Simulation summary

r2SCAN+rVV10 run on 6-atom Pd cluster on TiN(111) terminated by a complete NH layer at the positions of the next N layer, most stable isomer not lying flat on the surface (remark: an idealized termination) finished: shortest Pd-Pd bond length in the cluster = 2.55 Å, distance to the nearest surface H atom = 2.13 Å, net Bader charge of the cluster = 0.12 e, Hirshfeld net spin population N↑ − N↓ of the cluster = 0.2 μB, cluster–support adhesion energy, E_adh (gas-phase cluster fixed in the adsorbed geometry as reference, positive for binding) = 3.92 eV